Formula & Space group & Case & Method & Remark & Result \\
\hline
4H-SiC & P63mc & N on C's site next to a vacancy of C, on the hexagonal site of C and the quasi-cubic site of C, net spin 0 μB at charge +1 and 1 μB at charge 0, in a metastable form at charge +1 & r2SCAN & such energies were too low in their lab check & vertical emission energy if radiative (electron capture at charge +1) 0.79 eV; vertical photoionization energy (electron release from charge 0) 1.87 eV; vertical emission energy if radiative (hole capture at charge 0) 0.74 eV; vertical photoionization energy (hole release from charge +1) 1.82 eV \\
GaP & - & Re-for-Ga substitution ($\mathrm{Re_{Ga}}$), net spin 1 μB at charge +1 and 0 μB at charge 0 & DD-r2SCAN & such values missed their lab check & vertical emission energy if radiative (electron capture at charge +1) 1.84 eV; vertical photoionization energy (electron release from charge 0) 2.02 eV; vertical emission energy if radiative (hole capture at charge 0) 0.33 eV; vertical photoionization energy (hole release from charge +1) 0.51 eV \\
m-ZrO$_2$ & - & La-for-Zr substitution ($\mathrm{La_{Zr}}$), net spin 1 μB at charge 0 and 0 μB at charge -1 & r2SCAN & the same atoms are lower as another defect; such energies were too low in their lab check & vertical emission energy if radiative (electron capture at charge 0) 2.78 eV \\
β-Ga$_2$O$_3$ & - & Nb-for-Ga substitution ($\mathrm{Nb_{Ga}}$), on the Ga site with 6 O neighbours at a mean 2.00 Å, net spin 0 μB at charge +2 and 1 μB at charge +1 & HISS & such values missed their lab check & vertical emission energy if radiative (electron capture at charge +2) 0.71 eV; vertical photoionization energy (electron release from charge +1) 3.07 eV \\
monoclinic HfO2 & P21/c & Sn on Hf's site next to interstitial H, net spin 1 μB at charge -2 and 0 μB at charge -3 & HISS & one charge is never the lowest (negative U); the pair isn't bound at some charges; the host also self-traps holes; such values missed their lab check & vertical emission energy if radiative (hole capture at charge -3) 3.70 eV; vertical photoionization energy (hole release from charge -2) 6.37 eV \\
GaN & - & P–Al complex ($\mathrm{P_{N}}$–$\mathrm{Al_{Ga}}$), net spin 1 μB at charge +1 and 0 μB at charge 0 & DD-r2SCAN & the pair isn't bound at some charges; such values missed their lab check & vertical emission energy if radiative (electron capture at charge +1) 2.82 eV; vertical photoionization energy (hole release from charge +1) 0.87 eV \\
corundum (Al$_2$O$_3$) & - & Te-for-O substitution ($\mathrm{Te_{O}}$), net spin 0 μB at charge +2 and 1 μB at charge +1 & r2SCAN & such energies were too low in their lab check & vertical emission energy if radiative (electron capture at charge +2) 2.72 eV; vertical photoionization energy (electron release from charge +1) 6.01 eV; vertical emission energy if radiative (hole capture at charge +1) 1.14 eV; vertical photoionization energy (hole release from charge +2) 4.43 eV \\